orthorhombic CoHf2GeSi3 in Cmcm
functional: PBE
average volume per atom: 15.8 Å³/atom

trigonal ordered MgS0.5Te0.5 in P3m1
functional: PBEsol0
computed electronic band gap: 2.92 eV

hexagonal ordered Ta0.5Nb0.5N in P-6, +1% axial strain in the [0001] direction
functional: PBEsol
average volume per atom: 11.3 Å³/atom

MgCu2 in Fd-3m, at 5 GPa
functional: PBEsol
computed electronic band gap: 0.00 eV
experimental value: MgCu2 (Fd-3m) at ambient pressure: band gap 0 eV (metallic, no gap)